According to WC, ordered CuI0.5Cl0.5 (space group P-4m2, tetragonal) (remark: doubtful: it includes the strain energy of another functional's geometry) has an energy of mixing from CuI and CuCl in the F-43m structure of 27.12 meV/atom.